Computed values

Task: estimate the kinetic Monte Carlo on PET-MAD (a learned potential) result for oxygen on a monolayer of Pd on Ru(0001), after 300 L of O2 at 600 K.
Answer: oxygen coverage 0.34 ML

Task: estimate the LDA (SIESTA, unrelaxed, basis: double-ζ polarised, transmission mesh ang: 130) result for the Mo Σ13(510) GB + S_i (site 1).
Answer: specific resistance 0.6759 fΩ m²

Task: estimate the BEEF-vdW (Quantum ESPRESSO) result for oxygen on a monolayer of Ni on Co on Ni(111).
Answer: O adsorption energy at 1/4 ML -2.02 eV, O adsorption energy from 1/4 to 1/2 ML -1.04 eV, O adsorption energy from 1/2 to 1 ML 0.53 eV and upright O vibration at 1/4 ML 490 cm⁻¹

Q: What does PET-MAD (a learned potential) give for an oxygen adlayer on a Cu(ML)/Cu/V(110) stack subjected to +2% strain?
A: The O adsorption energy at 1/4 ML is -3.19 eV, the O adsorption energy from 1/4 to 1/2 ML is -2.25 eV, the O adsorption energy from 1/2 to 1 ML is -0.313 eV and the upright O vibration at 1/4 ML is 216 cm⁻¹.

Q: What does r2SCAN give for substitutional Ga on Si site 10 (5 Pt neighbors) in the amorphous Pt0.50Si0.50 contact film on Si (sample 3)?
A: The volume added by the dopant is 0.752 Å³, the energy left once the dopant is taken out is 0.00067 eV and the volume change left once the dopant is taken out, in size is 0.0079 Å³.

Q: What does HSE06 with spin–orbit coupling give for C for Si in the film (site 2, with 3 Ni and 2 Si as neighbours) at a contact of amorphous Ni0.50Si0.50 on Si, sample 3?
A: The segregation energy from the bulk is 1.63 eV and the shift of the electron barrier is -0.111 eV.

Task: estimate the HSE06 (VASP) result for oxygen adsorbed on Al(111) strained by +2%.
Answer: O adsorption energy at 1/4 ML -4.21 eV, O adsorption energy from 1/4 to 1/2 ML -4.79 eV and change in work function at 1/4 ML 0.23 eV

Task: estimate the HSE06 (our DFT code, free layers: 2, k points: 12, layers: 4) result for oxygen adsorbed on Be(0001) strained by -4.5%.
Answer: O adsorption energy at 1/4 ML -3.57 eV, O adsorption energy from 1/4 to 1/2 ML -2.94 eV, O adsorption energy from 1/2 to 1 ML 0.632 eV and change in work function at 1/4 ML 0.41 eV